Calculated properties

Within HSE06 hybrid DFT, a film with its surfaces parallel to the (100) planes of AuNb2 (≈8 Å thick, Nb → W substitution at the outermost Nb sites) (remark: doubtful: the average over energy may be far from the value at the Fermi level itself, and can even change the other way) is found to have an electronic density of states near the Fermi level (within about 0.2 eV) of 0.583 states/eV per atom.
Within LAK, BrCl3Li8O2 (Amm2, orthorhombic) (remark: doubtful: it includes the strain energy of another functional's geometry) is found to have a mixing energy relative to Li4OBr2 and Li4OCl2 in the I4/mmm structure of 5.158 meV per atom.
Within rigid-ion Morse (force field), ilmenite-type magnesium metagermanate(10-11) surface (R-3, rhombohedral) (12.3 Å thick layer) is found to have a specific surface energy of 1.93 J m⁻².
AgMg2Y3 (P4/mmm, tetragonal) was studied in DFT (PBEsol), where its volume per atom equals 25.2 Å³ per atom.
A freestanding sheet of 1T-tantalum carbosulfide (2L) was studied in rVV10, where its energy of cleavage equals 0.49 J m⁻².
Rh5Si3(010) surface (Pbam, orthorhombic) (15.2 Å thick layer) was studied in WC, where its electronic density of states near the Fermi level (within about 0.2 eV) equals 0.572 states/eV per atom.
Within DD-RSH-CAM, yttrium-site chromium (Cr_Y) in C3N6Y2 (P-1, triclinic) (on 1 of 6 sublattice sites) is found to have a calculated widest gap in the density of states around EF of 3.751 eV, a calculated ε(lowest unoccupied) − ε(highest occupied) of 3.751 eV, a total spin moment ms of the cell of 3 μB and a max. atomic spin moment ms of 3.002 μB.
Ir4Mn (I4/m, tetragonal) was studied in r2SCAN+SOC (remark: not the ground state), where its net magnetization equals 0.67 μ_B/atom.
Within HSE06 hybrid DFT, the (100) surface of Fr2PoCl4Br2 (I4/mmm) (7.7 Å film) is found to have a specific surface energy of 0.07 J m⁻².
Au2MoPd2(10-10) surface (P-3m1, trigonal) (9.7 Å thick layer) was studied in r2SCAN meta-GGA, where its electronic density of states near the Fermi level (within about 0.2 eV) equals 0.621 states/eV per atom.
GaHf2N(11-20) surface (R-3m, rhombohedral) (6.4 Å thick layer) was studied in r2SCAN meta-GGA, where its electronic density of states near the Fermi level (within about 0.2 eV) equals 0.531 states/eV per atom.
Within HSE06+D3(BJ), selenium-site tellurium (Te_Se) (next to 1 Sn and 2 Zr) in S2Se2SnZr (C2/m, monoclinic) (on 1 of 8 sublattice sites) is found to have a calculated ε(lowest unoccupied) − ε(highest occupied) of 0.075 eV.
Tungsten-site gallium (Ga_W) (10-fold site) in NbS3TeW (Pmm2, orthorhombic) (on 1 of 4 sublattice sites) was studied in r2SCAN+rVV10, where its cell length a equals 3.309 Å, its unit-cell parameter b equals 13.53 Å, its lattice constant c equals 5.641 Å, its mean distance between the dopant and its 2 nearest neighbours equals 2.360 Å and its change in average atomic volume equals 0.896 %.
A freestanding sheet of Bi2S2Te (R-3m, rhombohedral) (1-layer slab) was studied in r2SCAN+rVV10, where its E_vac − E_CBM equals 4.82 eV.
The (001) surface of NaHF2 (Pnnm) (5.2 Å film) was studied in BLYP, where its E_vac − E_CBM equals 1.37 eV.
A neutral scandium-on-hafnium antisite defect (Sc_Hf) in Co4HfSc3 (Pmmm, orthorhombic) (periodic cell with 32 atoms) was studied in WC, where its electronic density of states near the Fermi level (within about 0.4 eV) equals 0.574 states/eV per atom, its near-EF spin polarization equals 16.24 %, its total spin moment ms of the cell equals 4.654 μB and its max. atomic spin moment ms equals 0.494 μB.
A neutral tellurium vacancy (V_Te) (site 1 of 4) in MgS2Te2Zn3 (P3m1, trigonal) (48-site supercell, all Δμ = 0 relative to the elemental phases) was studied in HSE06 hybrid DFT (remark: doubtful: it includes the strain energy of another functional's geometry), where its ΔEf equals 3.05 eV.
Within SevenNet-l3i5 (machine-learned potential), Au4CuGa2 (Pbam, orthorhombic) is found to have a lowest zone-center optical phonon frequency (negative if imaginary) of 17.58 1/cm.
A neutral Sr vacancy in Sr2LaSbO6 (P21/c) (40-atom cell) was studied in optB88-vdW, where its calculated widest gap in the density of states around EF equals 3.857 eV and its calculated ε(lowest unoccupied) − ε(highest occupied) equals 0.000 eV.
A freestanding sheet of CaPS3 (R-3, rhombohedral) (3L) was studied in HISS, where its E_vac − E_CBM equals 3.53 eV.
PdTa3(100) surface (Cmmm, orthorhombic) (6.9 Å thick layer) was studied in r2SCAN meta-GGA, where its vacuum work function equals 4.09 eV.
Co2Cu3Ti3(10-10) surface (P-62m, hexagonal) (16.8 Å thick layer) was studied in SCAN+rVV10, where its vacuum work function equals 4.02 eV.
The (110) surface of RbPS3 (Immm) (16.1 Å film) was studied in r2SCAN meta-GGA, where its E_vac − E_CBM equals 3.18 eV.
Within HSEsol, Mg6SSe5(010) surface (C2/m, monoclinic) (11.5 Å thick layer) is found to have a calculated lowest direct bandgap of 2.095 eV.